Calculated properties

| formula | symmetry | functional | volume per atom [Å³/atom] |
|---|---|---|---|
| InNO4 | P3221 | SevenNet-l3i5 (machine-learned potential) | 10.7 |